Simulation summary

TiCr$_2$Al$_5$ (I4/mmm)
functional: r2SCAN + SOC
orbital moment per Cr atom (M ∥ c): -0.006 μ_B
orbital contribution to the Cr magnetic moment with spins oriented along the a axis: -0.009 μ_B

Ni4Ir2Pt3 (C2/m)
functional: DFT (r2SCAN)
principal component of the electric field gradient at the iridium site: 2.16 ×10²¹ V/m²
quadrupole asymmetry parameter for iridium: 0.69
size of the Ir NMR quadrupolar coupling C$_Q$: 42.7 MHz
highest ν$_{NQR}$(Ir): 23.0 MHz

Ba6Sn2N (P21/c)
functional: DFT (r2SCAN)
m$_h$ at 2° to [100]: 0.22 m_0
hole eff. mass (2° from ab-plane normal): 0.52 m_0

MnCo2GaC (P4/mmm)
functional: r2SCAN + SOC
orbital moment μ$_L$ of Mn with magnetisation parallel to [4 4 $\bar{1}$]: 0.014 μ_B
orbital moment μ$_L$ of Co with magnetisation parallel to [4 4 $\bar{1}$]: 0.050 μ_B
orbital moment μ$_L$ of Mn with magnetisation parallel to [1 $\bar{1}$ 0]: 0.013 μ_B